At the HSE06 ΔSCF on r2SCAN+rVV10 geometries level, a Cl atom (in Cl4Si2; bonded to Si; one of 4 alike) of reacted Si2Cl6 (split into Cl4Si2 (on O) and 2 × Cl (on Hf)) on (-111)-oriented monoclinic HfO2 with a hydroxylated surface holding 2.3 terminal OH, 2.3 bridged OH and 2.3 H2O per square nanometre (coverage 0.76 per nm²) (remark: not checked against measurements; other products may be lower) shows a Cl 2p3/2 BE shift (reference: Cl attached to Si in Si2Cl6 vapor) of -1.95 eV. At the PBEsol ΔSCF on r2SCAN+rVV10 geometries level, a Cl atom (bonded to Nb; Cl-Nb 2.33 Å; one of 4 alike) of intact adsorbed NbCl5 on amorphous SiO2 with 4.1 OH per nm² (coverage 0.69 per nm²) (remark: not checked against measurements; one small patch, and a learned potential made the glass; the surface is metastable, as it has a lower form) shows a Cl 2p3/2 binding energy shift with respect to the mean Cl bonded to Nb in the free NbCl5 molecule (5 atoms) of -1.37 eV. According to HSE06 ΔSCF on r2SCAN+rVV10 geometries, a Cl atom (in CH3AlCl; bonded to Al, and to Zr of the surface; accepting an H bond from O) of the adsorbed product of the step O-H* + AlMe2Cl → O-AlMeCl* + CH4 on hydroxylated monoclinic ZrO2(001) surface (7.5 bridging OH/nm²) (coverage 0.93 per nm²) (remark: not checked against measurements; the product may have lower forms) has a Cl 2p3/2 core-electron binding-energy shift relative to molecular dimethylaluminium chloride in the gas phase, Cl bound to Al of -1.91 eV. At the PBEsol ΔSCF on r2SCAN+rVV10 geometries level, a Cl atom (in Cl3Si; bonded to Si, and to Al of the surface; one of 2 alike) of the adsorbed product of the step SiCl3* → SiCl2* + Cl* (earlier: Si2Cl6 dissociates at its bond to SiCl3; SiCl3 = trichlorosilyl) on clean (0001) face of Al2O3 in the alpha phase (coverage 0.73 per nm²) (remark: not checked against measurements; the product may have lower forms) shows a Cl 2p3/2 BE shift (reference: Cl attached to Si in Si2Cl6 vapor) of -2.05 eV.